Calculated properties

With PBEsol, we obtain for N diffusion along the Σ11 (113)[1-10] symmetric tilt grain boundary in fcc Cu (remark: the same calculation in r2SCAN missed its lab check) an energy of the substitutional N above the most stable state of N there of 0.84 eV and an energy of the interstitial N above the most stable state of N there of 0.00 eV.

Calculations on N diffusion along the coincidence interface of Mo(110) with N-terminated WC-type TaN(0001) (15:14 supercell match, relative rotation 0.4°, with the strain (1.4% and -0.7%) applied to TaN) with RPBE (remark: the same calculation in r2SCAN missed its lab check; an idealized interface) yield an energy of the substitutional N above the most stable state of N there of 1.11 eV and an energy of the interstitial N above the most stable state of N there of 0.00 eV.

With r2SCAN, we obtain for N diffusion along the coincidence interface of Ru(0001) with Si-terminated 3C-SiC(111) (matched at 4:3 surface cells, rotated by 30°, SiC strained by 1.4% and 1.4%) (remark: this method missed its lab check; an idealized interface) an energy of the substitutional N above the most stable state of N there of 1.48 eV and an energy of the interstitial N above the most stable state of N there of 0.00 eV.

With RPBE, we obtain for nitrogen diffusion along the Σ9 (114)[1-10] symmetric tilt grain boundary in bcc Ta (remark: the same calculation in r2SCAN missed its lab check) an energy of the substitutional N above the most stable state of N there of 1.34 eV and an energy of the interstitial N above the most stable state of N there of 0.00 eV.

With PBEsol, we obtain for N diffusion along the Σ9 (114)[1-10] symmetric tilt grain boundary in bcc Mo (remark: the same calculation in r2SCAN missed its lab check) an energy of the substitutional N above the most stable state of N there of 1.57 eV and an energy of the interstitial N above the most stable state of N there of 0.00 eV.

Calculations on N diffusion along the Σ9 (114)[1-10] symmetric tilt grain boundary in fcc Rh with PBEsol (remark: the same calculation in r2SCAN missed its lab check) yield an energy of the substitutional N above the most stable state of N there of 1.58 eV and an energy of the interstitial N above the most stable state of N there of 0.00 eV.

Calculations on N diffusion along the coincidence interface of Rh(111) with N-terminated WC-type TaN(0001) (16:13 supercell match, relative rotation 13.9°, with the strain (1.5% and 1.5%) applied to TaN) with r2SCAN (remark: this method missed its lab check; an idealized interface) yield an energy of the substitutional N above the most stable state of N there of 0.03 eV and an energy of the interstitial N above the most stable state of N there of 0.00 eV.